First-principles data

formula	space group	case	functional	remark	relative energy vs. the P-1 ordering with 67% heteroatomic pairs [meV per atom]
Ti3Au3Zn3Al2Ga	P-1	P-1 order with 56% unlike pairs	PET-OMAD-S (machine-learned potential)	-	-1.277
Mn2S8TiV	No. 2	-	MACE-MPA-0 (machine-learned potential)	doubtful: it includes the strain energy of another functional's geometry	-0.135
AgCu2O4	No. 74	-	optPBE-vdW	doubtful: it includes the strain energy of another functional's geometry	48.97